DFT results

## VWGeSi₃ [#38], neutral Ge_Si (next to 3 Ge, 2 Si, 2 V and 3 W), 36 atoms per supercell
vdW-DF2 results
density of states within about 0.4 eV of the Fermi energy: 0.334 states/eV per atom

## L21 MnCo₂Ge
LDA results
density of states within about 0.4 eV of the Fermi energy: 0.495 states/eV per atom
spin polarisation near the Fermi level: 29.22 %
maximum local spin moment: 2.910 Bohr magnetons
measured: ordered moment 3.61 μB (for Mn, spin moment, neutron scattering)

## Ta₃Si₅C₈ [#6], Al_Si (site 4 of 5), substitution level 1/10
PBEsol results
density of states within about 0.4 eV of the Fermi energy: 0.359 states/eV per atom

## BaPt₂Cd₄ [#136], Mg_Cd, substitution level 1/16
PBEsol results
density of states within about 0.4 eV of the Fermi energy: 0.349 states/eV per atom

## Pd4NiCu3 [P4/mmm], neutral Cu-on-Pd antisite, 32-atom cell
r2SCAN results
density of states within about 0.4 eV of the Fermi energy: 0.540 states/eV per atom
spin polarisation near the Fermi level: -34.66 %
cell spin magnetic moment: 5.954 Bohr magnetons
maximum local spin moment: 1.181 Bohr magnetons

## CoSn₂ [#140], Mn_Co, substitution level 1/8
r2SCAN results
remark: doubtful
density of states within about 0.4 eV of the Fermi energy: 0.435 states/eV per atom
spin polarisation near the Fermi level: -5.44 %
cell spin magnetic moment: 2.795 Bohr magnetons
maximum local spin moment: 3.478 Bohr magnetons

## Hf₂Pt₉Bi [#123], neutral Va_Pt (site 1 of 4), 24 atoms per supercell
optB88-vdW results
density of states within about 0.4 eV of the Fermi energy: 0.444 states/eV per atom

## Mo4GaSe8 [F-43m]
r²SCAN+rVV10 results
density of states within about 0.4 eV of the Fermi energy: 0.464 states/eV per atom
spin polarisation near the Fermi level: -28.52 %
maximum local spin moment: 0.206 Bohr magnetons

## HfTi₃C₂N₂ [#123]
PBEsol results
density of states within about 0.4 eV of the Fermi energy: 0.307 states/eV per atom

## Si₆GeSn₅ [#8], Bi_Sn (site 3 of 5), substitution level 1/15
HSE06 results
density of states within about 0.4 eV of the Fermi energy: 0.129 states/eV per atom

## Sc₉ZrAl₂ [#123], neutral Zr_Sc (site 3 of 4), 24 atoms per supercell
r2SCAN results
density of states within about 0.4 eV of the Fermi energy: 1.216 states/eV per atom

## Hf₄AuS₈ [#119], neutral Auᵢ, 26 atoms per supercell
HSE06 results
density of states within about 0.4 eV of the Fermi energy: 0.292 states/eV per atom